{"compound": "MgVO₂", "space_group": "P4/mmm, no. 123", "system": "double counting: following, bands: r2scan, kelvin: 600", "method": "r2SCAN+DMFT at 600 K", "DMFT fractional weight of one magnetic ion species in the states at the poorer gap edge [%]": 90}
{"compound": "NiB2O4", "space_group": "C2/c", "method": "r2SCAN+DMFT at 600 K", "DMFT fractional weight of one magnetic ion species in the states at the poorer gap edge [%]": 57}